Computed values

CdAlSbTe [#160]
functional: r²SCAN
heat of formation: -0.39 eV per atom

In4GaNAs4 [#82]
functional: r²SCAN
heat of formation: -0.30 eV per atom